Computed values

| crystal | space group | method | remark | energy of formation [eV per atom] | expt. |
|---|---|---|---|---|---|
| triclinic K2Mn(SO4)2·2H2O | P-1 | revPBE+D3 | D3 may have made this false | -1.5 | K2Mn(SO4)2(H2O)2 (phase not stated): formation enthalpy -743.7 kcal/mol (298 K) |